Calculated properties

OH-terminated amorphous SiO$_{2}$ (4.1 OH nm⁻²), band of the O-H stretch of OH bonded to Hf (the higher in wavenumber of 2 such; one mode per cell) at the reacting site before the step O-H* + O-Hf(OH)3* → (O)2Hf(OH)2* + H2O (earlier: HfCl4 binds at O-H and loses Cl as HCl, then H2O replaces the grafted group's Cl with OH, releasing HCl (three times)), 1.5 nm² surface cell by DFT-PBEsol (remark: such values missed their lab check in r2SCAN+rVV10; one small patch, and a learned potential made the glass) → harmonic wavenumber 3842 cm-1